Computed values

* Mo2GaC MAX phase in P63/mmc, Cl substituting for C, 1 in 8: vdW-DF-cx (remark: doubtful: it includes the strain energy of another functional's geometry) ΔE_sub 2.95 eV